Simulation summary

monoclinic InAl₂P₃ (Cc) by r2SCAN -> cell length a 6.870 Å, lattice constant b 11.92 Å, unit-cell edge length c 6.865 Å
trigonal HfPt₃Se₅Te₃ (P3m1) by r2SCAN+D3(BJ) -> cell length a 3.818 Å, unit-cell edge length c 22.35 Å
Zr2TiPd2Ni2As4 (P1), C substituting for As (7-fold site), 1 in 12 by r2SCAN -> cell length a 3.798 Å, lattice constant b 6.477 Å, unit-cell edge length c 7.313 Å, change in cell volume per atom -1.502 %
monoclinic Y₃Pt₂Ni (P2₁/m), Ca replacing Y (Ca_{Y}) (next to 1 Ni and 6 Pt), site fraction 1/12 by r2SCAN -> cell length a 5.583 Å, lattice constant b 4.302 Å, unit-cell edge length c 10.86 Å, mean distance between the dopant and its 7 nearest neighbours 3.002 Å, change in cell volume per atom 0.367 %
rhombohedral Na₂AgTlCl₆ (R3), Cd replacing Tl (Cd_{Tl}), site fraction 1/4 by r2SCAN -> cell length a 6.864 Å, unit-cell edge length c 18.32 Å, mean distance between the dopant and its 6 nearest neighbours 2.644 Å, change in cell volume per atom -1.082 %
monoclinic Nb₂O₅ (C2/m), Pt replacing Nb (Pt_{Nb}), site fraction 1/8 by HSE06 -> cell length a 8.286 Å, lattice constant b 6.726 Å, unit-cell edge length c 5.505 Å, mean distance between the dopant and its 5 nearest neighbours 1.911 Å, change in cell volume per atom -3.529 %
orthorhombic K₂CdO₂ (Pbcn), Cs replacing K (Cs_{K}), site fraction 1/16 by r2SCAN -> cell length a 10.07 Å, lattice constant b 6.198 Å, unit-cell edge length c 6.205 Å, mean distance between the dopant and its 4 nearest neighbours 2.900 Å, change in cell volume per atom 1.503 %
CoIn₂, slab model of the (101) surface, thickness t ≈ 8 Å by PBEsol -> cell length a 6.230 Å, lattice constant b 8.407 Å, average nearest-neighbor distance ⟨d_NN⟩ 2.565 Å, geometric thickness (center to center of the outermost atoms) 6.814 Å
Ge2As2Te5 (P-3m1), Sb substituting for Ge, 25% Sb by r2SCAN+rVV10 -> cell length a 4.178 Å, unit-cell edge length c 16.70 Å, mean distance between the dopant and its 6 nearest neighbours 3.054 Å, change in cell volume per atom 2.415 %
B2 FeAl, Nb replacing Fe (Nb_{Fe}), site fraction 1/16 by r2SCAN (remark: doubtful) -> cell length a 2.949 Å, mean distance between the dopant and its 8 nearest neighbours 2.727 Å, change in cell volume per atom 10.73 %
ordered W₀.₆Mo₀.₄S₂, free-standing 2D crystal by HSE06 -> cell length a 3.156 Å, lattice constant b 27.33 Å, geometric thickness (center to center of the outermost atoms) 3.112 Å
ZrTi3Mn2 (P4/mmm) by r2SCAN -> cell length a 3.009 Å, unit-cell edge length c 10.24 Å
SrCa3Mg (Pm-3m) by r2SCAN -> cell length a 8.516 Å
monoclinic Rb₄CdZnSn₂ (C2/m), In replacing Cd (In_{Cd}), 16.7% In doping by r2SCAN -> cell length a 8.646 Å, lattice constant b 11.41 Å, unit-cell edge length c 6.575 Å, mean distance between the dopant and its 2 nearest neighbours 2.767 Å, change in cell volume per atom -0.540 %
hexagonal Sr₂RuGa₃ (P6₃/mmc) by r2SCAN -> cell length a 5.837 Å, unit-cell edge length c 8.782 Å
VCdI₄, free-standing 2D crystal by r2SCAN -> cell length a 4.194 Å, lattice constant b 7.314 Å, geometric thickness (center to center of the outermost atoms) 3.355 Å
triclinic Ga₈As₅SeSb₂ (P1), two dopants in close proximity by r2SCAN -> cell length a 10.07 Å, lattice constant b 10.08 Å, unit-cell edge length c 10.16 Å, closest separation of the Se atom pair 4.165 Å
monoclinic Ag₂GeS₃ (Cm), Rh replacing Ge (Rh_{Ge}), site fraction 1/6 by r2SCAN -> cell length a 6.923 Å, lattice constant b 11.82 Å, unit-cell edge length c 6.515 Å, mean distance between the dopant and its 4 nearest neighbours 2.256 Å, change in cell volume per atom -0.707 %
triclinic AuCoF₆ (P1̄) by r2SCAN+rVV10 -> cell length a 4.854 Å, lattice constant b 4.904 Å, unit-cell edge length c 5.336 Å, crystal density 5.969 g/cc, average nearest-neighbor distance ⟨d_NN⟩ 1.880 Å, mean bond length at the Co site for 2-fold coordination 1.757 Å
cubic TiAl₃, Pd replacing Ti (Pd_{Ti}), site fraction 1/8 by r2SCAN -> cell length a 3.955 Å, mean distance between the dopant and its 12 nearest neighbours 2.788 Å, change in cell volume per atom -0.082 %
hexagonal PbSe (P6₃/mmc) by r2SCAN -> cell length a 4.273 Å, unit-cell edge length c 7.558 Å, crystal density 7.954 g/cc, average nearest-neighbor distance ⟨d_NN⟩ 3.107 Å, minimum interatomic distance 3.107 Å [measured: PbSe (rock salt, Fm-3m): density 8.26 g/cm³]
orthorhombic ZrSe₂ (Pca2₁) by r2SCAN -> cell length a 6.732 Å, lattice constant b 6.424 Å, unit-cell edge length c 6.483 Å, crystal density 5.903 g/cc, average nearest-neighbor distance ⟨d_NN⟩ 2.656 Å, mean bond length at the Zr site for 7-fold coordination 2.765 Å [measured: ZrSe2 (P-3m1): density 5.47 g/cm³]
rhombohedral Rb₂Sn₂O₃ (R3̄m), Bi replacing Sn (Bi_{Sn}), 25% Bi doping by r2SCAN -> cell length a 6.117 Å, unit-cell edge length c 14.93 Å, mean distance between the dopant and its 3 nearest neighbours 2.142 Å, change in cell volume per atom -1.183 %
tetragonal ordered Sc₀.₇₅In₀.₂₅N (I4/mmm), Ge replacing In (Ge_{In}), site fraction 1/4 by r2SCAN -> cell length a 4.527 Å, unit-cell edge length c 9.088 Å, mean distance between the dopant and its 6 nearest neighbours 2.208 Å, change in cell volume per atom -1.272 %
orthorhombic Sr₅Ag₂In (Fmmm), Ba replacing Sr (Ba_{Sr}) (9-fold site), site fraction 1/20 by r2SCAN -> cell length a 12.16 Å, lattice constant b 12.21 Å, unit-cell edge length c 15.97 Å, mean distance between the dopant and its 9 nearest neighbours 3.760 Å, change in cell volume per atom 0.818 %
LiNbO3-type ZnTiO₃ (R3c), Rh replacing Zn (Rh_{Zn}), site fraction 1/8 by r2SCAN -> cell length a 5.086 Å, unit-cell edge length c 13.81 Å, mean distance between the dopant and its 6 nearest neighbours 2.110 Å, change in cell volume per atom 0.539 %
tetragonal MoRuAl (I4mm), Hg replacing Al (Hg_{Al}), site fraction 1/9 by r2SCAN -> cell length a 2.970 Å, unit-cell edge length c 9.839 Å, mean distance between the dopant and its 14 nearest neighbours 2.879 Å, change in cell volume per atom 2.020 %
orthorhombic CuBSSe (I2₁2₁2₁) by r2SCAN -> cell length a 5.033 Å, lattice constant b 5.236 Å, unit-cell edge length c 9.355 Å
BaPdSiGe2 (Fmm2) by r2SCAN -> cell length a 6.413 Å, lattice constant b 6.420 Å, unit-cell edge length c 10.23 Å, crystal density 6.581 g/cc, average nearest-neighbor distance ⟨d_NN⟩ 2.706 Å, mean bond length at the Si site for 5-fold coordination 2.643 Å
monoclinic Na₂TiNi₂S₄ (C2/m) by PBEsol -> cell length a 12.96 Å, lattice constant b 3.484 Å, unit-cell edge length c 6.897 Å, crystal density 3.838 g/cc, average nearest-neighbor distance ⟨d_NN⟩ 2.368 Å, angle β between the conventional lattice vectors a and c 109.4 deg
tetragonal Fe₄Co₃ (I4/mmm) by PBEsol -> cell length a 2.801 Å, unit-cell edge length c 19.66 Å
AgInTe2 (I-42d), Sb substituting for Ag, 1 in 8 by r2SCAN -> cell length a 6.622 Å, unit-cell edge length c 12.87 Å, mean distance between the dopant and its 4 nearest neighbours 3.024 Å, change in cell volume per atom 3.438 %